Computed values

isolated neutral H–Si atom pair, lowest electronic state found, relative to the separate atoms | scalar-relativistic CCSD(T) (remark: not checked against measurements) | interaction energy (0.6 Å apart) 34.82 eV | interaction energy (0.7 Å apart) 20.62 eV | interaction energy (0.8 Å apart) 11.43 eV | interaction energy (0.9 Å apart) 5.552 eV | interaction energy (1 Å apart) 1.834 eV | interaction energy (1.1 Å apart) -0.473 eV
isolated neutral Na–Ir atom pair, lowest electronic state found, relative to the separate atoms | scalar-relativistic MP2 (remark: not checked against measurements) | interaction energy (0.45 Å apart) 1717.7 eV | interaction energy (0.5 Å apart) 1247.7 eV | interaction energy (0.6 Å apart) 683.7 eV | interaction energy (0.7 Å apart) 399.9 eV | interaction energy (0.8 Å apart) 245.9 eV
isolated neutral V–Ag atom pair, lowest electronic state found, relative to the separate atoms | scalar-relativistic r2SCAN (remark: not checked against measurements; r2SCAN's free V atom has a configuration that isn't the lowest in CCSD(T)) | interaction energy (0.9 Å apart) 198.7 eV | interaction energy (1 Å apart) 124.9 eV | interaction energy (1.1 Å apart) 79.81 eV | interaction energy (1.2 Å apart) 51.66 eV | interaction energy (1.3 Å apart) 33.52 eV | interaction energy (1.4 Å apart) 21.54 eV
isolated neutral Mn–Cd atom pair, lowest electronic state found, relative to the separate atoms | scalar-relativistic PBE0 (remark: not checked against measurements) | interaction energy (0.3 Å apart) 7746.6 eV | interaction energy (0.35 Å apart) 5210.9 eV | interaction energy (0.4 Å apart) 3632.7 eV | interaction energy (0.45 Å apart) 2616.2 eV | interaction energy (0.5 Å apart) 1933.4 eV | interaction energy (0.6 Å apart) 1041.3 eV
system of two uncharged Ga atoms in free space, lowest electronic state found, relative to the separate atoms | scalar-relativistic Hartree-Fock (remark: not checked against measurements) | interaction energy (0.6 Å apart) 839.7 eV | interaction energy (0.7 Å apart) 485.6 eV | interaction energy (0.8 Å apart) 294.9 eV | interaction energy (0.9 Å apart) 173.6 eV | interaction energy (1 Å apart) 103.6 eV | interaction energy (1.1 Å apart) 64.26 eV
isolated neutral B–Mn atom pair, lowest electronic state found, relative to the separate atoms | scalar-relativistic LDA (remark: not checked against measurements) | interaction energy (0.8 Å apart) 47.91 eV | interaction energy (0.9 Å apart) 26.55 eV | interaction energy (1 Å apart) 13.78 eV | interaction energy (1.1 Å apart) 6.436 eV | interaction energy (1.2 Å apart) 2.103 eV | interaction energy (1.3 Å apart) -0.458 eV
isolated neutral Ar–Cs atom pair, lowest electronic state found, relative to the separate atoms | scalar-relativistic r2SCAN (remark: not checked against measurements) | interaction energy (3.25 Å apart) 0.125 eV | interaction energy (3.5 Å apart) 0.058 eV | interaction energy (3.75 Å apart) 0.031 eV
isolated neutral Ne–V atom pair, lowest electronic state found, relative to the separate atoms | scalar-relativistic MP2 (remark: not checked against measurements) | interaction energy (1.5 Å apart) 5.027 eV | interaction energy (1.6 Å apart) 3.141 eV | interaction energy (1.8 Å apart) 1.260 eV | interaction energy (2 Å apart) 0.554 eV | interaction energy (2.2 Å apart) 0.284 eV | interaction energy (2.4 Å apart) 0.168 eV